Calculated properties

LAK + Boltzmann transport with a constant mean free path gives Y₅Ge₃ (space group No. 193) (relaxed using the r2SCAN functional) (remark: not checked against measurements) an orbital magnetoresistance with the field perpendicular to the current (three-axis average, field × mean free path = 100 T nm) of 2.0 %, an orbital magnetoresistance with the field perpendicular to the current (three-axis average, field × mean free path = 1000 T nm) of 41 %, a longitudinal orbital MR (three-axis average, field × mean free path = 100 T nm) of 0.76 % and a longitudinal orbital MR (three-axis average, field × mean free path = 1000 T nm) of 12 %.

r2SCAN+rVV10 gives initially clean MgO(100) with 0.7 adsorbed HF molecules per nm² (1.41 nm² supercell) a q_H from Bader charge analysis, averaged over added H with 1 O in the first coordination shell of 0.64 e and a mean bonded H-O interatomic distance, added H attached to 1 O of 1.041 angstrom.

rev-vdW-DF2 predicts that the CHC adlayer on the Si-terminated Mo₅Si₃(110) surface (supercell area of 1.01 nm²) (remark: not checked against measurements; the surface itself rearranges; lies above a mixture of thinner and denser layers in rev-vdW-DF2) has an average formation energy per adsorbate with respect to CH₄ and H₂ gases, 6.0 adsorbates/nm² of 3.32 eV.

HSE06 gives the P_Si–P_C complex in 4H-silicon carbide (most stable geometry for each charge state) (remark: the pair may not be bound; not checked against measurements) a relaxation volume ΔV_rel of the +2 charge state, Fermi energy at the valence band edge of 9.3 Å³, a charge-state +2 relaxation volume, Fermi level pinned to the conduction band edge of 10.0 Å³, a slope of defect formation energy vs. (001) biaxial tensile strain, charge state +2, Fermi level at VBM of -311 meV/%, a strain derivative of the defect formation energy for uniaxial stress along [100] (tensile strain positive), charge state +2, E_F at the VBM, minimum over defect orientations of -125 meV/% and a max. dE_f/dε over orientations (uniaxial stress ∥ [100], tensile ε > 0, q = +2, E_F = E_VBM) of -119 meV/%.

r2SCAN+rVV10 gives atomic H adsorbed on α-cristobalite SiO2(101) with 4.9 single silanols per nm² (coverage 0.61 per nm²) a q_ads (Bader, net) of 0.01 e, a ΔE_vac on adsorption of 0.00 eV and a magnitude of the net Hirshfeld spin moment on the adsorbate of 0.89 Bohr magnetons.

r2SCAN+rVV10 predicts that the reaction Si-OH + HF → Si-F + H2O of one molecule with one Si-OH bond in SiO₂ glass with six Si atoms per OH group (represented by Si₃₆O₇₅H₆) (at one 1.61 Å bond picked as typical, with the attacked Si bonded to 4 O, and the leaving O to 1 H and 1 Si at an angle of 124° to the bond, before the molecule comes) (remark: the glass is a bond-switching model) has a Bader charge on Si at the site of attack of 3.27 e and a q_Bader(leaving O) of -1.48 e.

r2SCAN+rVV10 gives tetragonal (P42/nmc) ZrO₂ with Ce on 6.25% of the cation sites, the dopants occupying adjacent cation planes in turn, normal to the c axis of the polar phase (variable-cell relaxation to zero stress, Zr₃₀Ce₂O₆₄ supercell) (remark: this method missed its lab check) a mean static dielectric constant at fixed strain of 47.7, a lowest principal static κ at fixed strain of 19.4, an intermediate principal static κ at fixed strain of 60.6 and a greatest principal value of the static relative permittivity tensor at zero strain change of 63.0.

optB88-vdW//rev-vdW-DF2 predicts that an adlayer of NO on Si/Ti-terminated C54-TiSi2(131) (axes a < b < c) (1.11 nm² cell) (remark: not checked against measurements; lies above a mixture of thinner and denser layers in rev-vdW-DF2) has an integral adsorption energy per adsorbate at 4.5 nm⁻² (negative if bound) of -3.11 eV.